DFT results

tetragonal Hg$_2$InLiS$_2$Se$_2$ (P$\bar{4}$) (superlattice period 2 + 2) was studied in DFT-PBEsol, where its formation energy from the elements equals -0.56 eV atom⁻¹. Within DFT-HSE06, tetragonal Al$_2$InY (P4/mmm) is found to have an atomic volume of 20.9 Å³/atom. Within Stillinger-Weber (force field), trigonal ordered Cd$_{0.5}$Hg$_{0.5}$Te (P3m1) (superlattice period 2 + 2) is found to have a Voigt–Reuss–Hill shear modulus of 17.04 GPa, a Hill-averaged Young's modulus of 45.08 GPa, a Hill-averaged Poisson ratio of 0.323, a polycrystalline P-wave velocity of 3.058 km s⁻¹, an isotropic aggregate V$_S$ of 1.563 km s⁻¹ and a θ$_D$ from the mean sound velocity of 161.2 K. Within PET-MAD-S 1.6 (machine-learned potential), orthorhombic GaHf$_4$Sn (Pbcm) (superlattice period 2 + 2) is found to have a Voigt–Reuss–Hill shear modulus of 58.04 GPa, a Hill-averaged Young's modulus of 147.3 GPa, a Hill-averaged Poisson ratio of 0.269, a polycrystalline P-wave velocity of 3.923 km s⁻¹, an isotropic aggregate V$_S$ of 2.205 km s⁻¹ and a θ$_D$ from the mean sound velocity of 265.1 K. Fe2In (P-3m1) was studied in DFT-PBEsol, where its electronic density of states near the Fermi level (within about 0.4 eV) equals 0.562 states/eV per atom, its degree of spin polarisation around E$_F$ equals -25.16 %, its maximum atom-resolved spin moment equals 2.359 μ_B, its MAE per atom (> 0 for easy axis) equals -0.045 meV per atom, its MCA energy density (+ easy axis, − easy plane) equals -0.515 MJ/m³ and its local orbital moment on the most magnetic species equals 0.059 μ_B. Within DFT-r2SCAN, tetragonal PdY$_3$Zn$_2$ (P4/mmm) is found to have an atomic volume of 22.2 Å³/atom. Within BEEF-vdW, orthorhombic CuRhZr$_2$ (Cmmm) (superlattice period 1 + 1) is found to have an electronic density of states near the Fermi level (within about 0.4 eV) of 1.000 states/eV per atom. Within DFT-PBEsol, tetragonal AgMoNbRu$_4$Ti (P4/mmm) (superlattice period 1 + 1) is found to have a calculated VBM–CBM gap of 0.00 eV. Within DFT-PBEsol, Fe4Co2SiGe (Pmn21) (2 + 2 superlattice) is found to have a formation energy from the elements of -0.31 eV atom⁻¹. orthorhombic Co$_2$SiY (Cmcm) was studied in DFT-PBEsol, where its electronic density of states near the Fermi level (within about 0.4 eV) equals 0.751 states/eV per atom. Cu3In (Pmmn) was studied in DFT-HSE06, where its calculated VBM–CBM gap equals 0.00 eV. Within DFT (LDA), hexagonal NbSe$_2$ (P6$_3$mc) is found to have an electronic density of states near the Fermi level (within about 0.4 eV) of 0.545 states/eV per atom. tetragonal BMoW (P4/mbm) (superlattice period 1 + 1) was studied in DFT-PBEsol, where its formation energy from the elements equals -0.34 eV atom⁻¹. Within r2SCAN+rVV10, a sheet of Pb2Bi2S5 (two layers, parallel, S over a deeper S) is found to have an ionization potential of 6.29 eV. tetragonal Nb$_2$S (P4/nmm) was studied in HSE06+D3(BJ), where its atomic volume equals 15.8 Å³/atom. Within DFT-r2SCAN, tetragonal AlOs$_4$ (I4/m) is found to have an electronic density of states near the Fermi level (within about 0.4 eV) of 0.913 states/eV per atom. KAu2As (I-42d) was studied in PET-OMat-S (machine-learned potential), where its atomic volume equals 34.1 Å³/atom. Within DFT-PBEsol, monoclinic BiSbTe$_2$U$_2$ (P2$_1$/m) (superlattice period 2 + 2) is found to have an electronic density of states near the Fermi level (within about 0.4 eV) of 2.202 states/eV per atom, a degree of spin polarisation around E$_F$ of 85.76 % and a maximum atom-resolved spin moment of 2.349 μ_B. tetragonal NNb$_2$Zr (P4/nmm) was studied in PBEsol+DMFT, where its calculated VBM–CBM gap equals 0.00 eV. Within DFT-PBEsol, Sc2AlGaN4 (Pm) (2 + 2 superlattice) is found to have a formation energy from the elements of -1.37 eV atom⁻¹. SbP5 (Cm) was studied in EV93, where its electronic density of states near the Fermi level (within about 0.4 eV) equals 0.143 states/eV per atom. A two-dimensional crystal of BSe (bilayer, parallel stacking, Se over Se) was studied in r2SCAN+rVV10, where its ionization potential equals 5.76 eV. Within SCAN, Re2AlGaSi2 (P4mm) (1 + 1 superlattice) (remark: doubtful: it includes the strain energy of another functional's geometry) is found to have a formation energy from the elements of -0.43 eV atom⁻¹. HfNbCS (P-6m2) was studied in DFT-r2SCAN, where its electronic density of states near the Fermi level (within about 0.4 eV) equals 0.325 states/eV per atom. Within DFT-r2SCAN, ZrTiO4 (Pmmm) (1 + 1 superlattice) is found to have an atomic volume of 11.7 Å³/atom. tetragonal NbO$_4$Y was studied in DFT-r2SCAN (remark: doubtful: two programs disagree under PBEsol), where its k at 193 nm equals 0.821. Within DFT-PBEsol, tetragonal Ge$_2$Ni$_3$Pd (P4mm) is found to have a formation energy from the elements of -0.39 eV atom⁻¹. monoclinic S$_2$Se$_6$SnTiZr$_2$ (Cm) (superlattice period 1 + 1) was studied in rVV10, where its electronic density of states near the Fermi level (within about 0.4 eV) equals 0.227 states/eV per atom. monoclinic Si$_2$TaTi (P2$_1$/m) (superlattice period 4 + 4) was studied in DFT (LDA), where its electronic density of states near the Fermi level (within about 0.4 eV) equals 0.514 states/eV per atom. tetragonal MoPd$_3$ (I4/mmm) was studied in DFT-r2SCAN, where its atomic volume equals 14.9 Å³/atom. Within PET-OMat-S (machine-learned potential), tetragonal Au$_3$Hf$_2$Rh (P4mm) is found to have an atomic volume of 18.0 Å³/atom. orthorhombic Au$_3$BiInSb (Cmmm) (superlattice period 1 + 1) was studied in DFT-r2SCAN, where its average bond length from Bi to its 6 closest atoms equals 2.892 Å.